According to r²SCAN, cubic SrTiO3 (Pm-3m) with H on 2.08% of the O sites (1.0×10²¹ cm⁻³) (periodic array of neutral dopants, at the undoped r2SCAN lattice, site symmetry 4/mmm) (remark: not checked against measurements) has an average first-shell distance around hydrogen of 2.037 Å, a displacement Δr of H relative to the host lattice site of 0.00 Å and an average nearest-neighbor distance of the replaced atom in the undoped crystal of 1.953 Å.
According to r²SCAN, ZnO (P63mc) with H on 1.39% of the O sites (5.9×10²⁰ cm⁻³) (periodic array of neutral dopants, at the undoped r2SCAN lattice, site symmetry 3m) (remark: not checked against measurements) has an average first-shell distance around hydrogen of 2.054 Å, a smallest interatomic separation between H and its nearest neighbors (NN) of 1.933 Å, a d_max(H–NN) of 2.419 Å, a displacement Δr of H relative to the host lattice site of 0.15 Å and an average nearest-neighbor distance of the replaced atom in the undoped crystal of 1.973 Å.
At the r²SCAN level, hydrogen-doped Zn2SnO4 (P4122) (H on 1.56% of O sites, 7.7 × 10²⁰ H atoms per cm³) (periodic array of neutral dopants, site beside 3 Zn and 1 Sn, at the undoped r2SCAN lattice, site symmetry 1) (remark: not checked against measurements) shows an average first-shell distance around hydrogen of 2.200 Å, a smallest interatomic separation between H and its nearest neighbors (NN) of 1.939 Å, a d_max(H–NN) of 2.547 Å, a displacement Δr of H relative to the host lattice site of 0.28 Å, an average nearest-neighbor distance of the replaced atom in the undoped crystal of 2.042 Å and a ⟨Δa/a⟩ expected on full cell relaxation of 0.140 %.